With rMS-RPBEl, we obtain for CsIN3Rb (#90) an excess enthalpy over a mechanical mixture of P4/mbm Rb2N3I and P4/mbm Cs2N3I of 3.955 meV atom⁻¹.